Calculated properties

At the DFT-r2SCAN level, Ge2RuO6 (space group Pbcn) shows a site magnetic moment (max.) of 1.14 Bohr magnetons, a volume magnetization μ0M of 0.00 T and a min(E_non-FM) − EFM of -10.4 meV per magnetic atom.
As measured, LaCo4B (P6/mmm) has a saturation moment per atom of 0.533 μB (CeCo4B type). According to DFT-r2SCAN, LaCo4B (space group P6/mmm) has a site magnetic moment (max.) of 1.97 Bohr magnetons and a volume magnetization μ0M of 0.62 T.
At the r2SCAN+rVV10 level, Fe2PdS4 (space group P4_122) shows a site magnetic moment (max.) of 3.41 Bohr magnetons, a volume magnetization μ0M of 0.09 T, a modulus of the electron spin polarization P(EF) of 18 % and a min(E_non-FM) − EFM of -234 meV per magnetic atom.
According to DFT-r2SCAN, SrCuAsF7 (space group P-1) (remark: the magnetic order is undecided) has a site magnetic moment (max.) of 0.78 Bohr magnetons, a volume magnetization μ0M of 0.08 T and a min(E_non-FM) − EFM of -0.2 meV per magnetic atom.